DFT-HSE06 run on Y4O4S3 in Amm2 finished: formation energy = -3.04 eV per atom
DFT-r2SCAN run on Ti5Nb3 in Pmm2 finished: formation energy = 0.05 eV per atom
r²SCAN0 run on CsTlCaO3 in Cmcm finished: formation energy = -1.74 eV per atom
DFT-r2SCAN run on Sc2PdCu2 in I4/mmm finished: formation energy = -0.50 eV per atom
DFT-r2SCAN run on Li2CoIn8 in P4/mmm finished: formation energy = -0.13 eV per atom
DFT-r2SCAN run on SrMgCoN2 in C2/m finished: formation energy = -0.57 eV per atom
DFT-r2SCAN run on lanthanum disilicate (La2Si2O7) in C2/m finished: formation energy = -3.43 eV per atom
r²SCAN+rVV10 run on Rb2CdGeTe4 in I-42m finished: formation energy = -0.73 eV per atom
DFT-r2SCAN run on Na3Nb4O12 in P1 finished: formation energy = -2.62 eV per atom
r²SCAN+D3 run on Sb2TeSe2 in R-3m finished: formation energy = -0.19 eV per atom
r²SCAN+rVV10 run on Ni2MnTe3 in P21/m finished: formation energy = -0.28 eV per atom
DFT-r2SCAN run on AgCuAl2Te4 in I-4 finished: formation energy = -0.42 eV per atom